Calculated properties

| Formula | Space group | System | Functional | Remark | Binding energy for Al_Hf[0] + Al_Hf[0] → (Al_Hf–Al_Hf)[0] (isolated defects minus complex) [eV] |
|---|---|---|---|---|---|
| o-hafnia | Pca2_1, No. 29 | (Al_Hf + Al_Hf) complex | DFT-r2SCAN | the host may rearrange around Al_Hf–Al_Hf(0) | 1.00 |